Computed values

- a-InGaZnO₄ at a low density of 5.53 g/cm³, In atom (bonded to 6 O at 2.05 to 2.42 Å), undefected host, quenched structure no. 8: DFT-r2SCAN (remark: such values missed their lab check, which had only other elements; a learned potential made the glass) ¹¹⁵In C_Q -204 MHz, asymmetry parameter η of the electric field gradient tensor 0.72